DFT results

Calculations on HfCl4 adsorbed on a full inhibitor layer of (dimethylamino)trimethylsilane (bound by SiMe3(NMe2) + H* → SiC3H9* + C2H7N; 3.1 per nm²), less one molecule per cell, on OH-covered m-HfO2(-111) (terminal hydroxyls: 2.3 nm⁻², bridging hydroxyls: 2.3 nm⁻²) (1.31 nm² surface unit cell) with r2SCAN+rVV10 (remark: the reference layer relaxed to a lower form) yield a shortest Cl–Hf distance between the molecule and the surface (Cl in the molecule, Hf in the surface) of 2.59 Å, a shortest Hf–O distance between the molecule and the surface (Hf in the molecule, O in the surface) of 2.07 Å, a precursor Hf height relative to the top of the undisturbed layer (highest heavy atom) of -1.7 Å and a sum of the Bader net atomic charges over the adsorbed molecule of -0.13 e.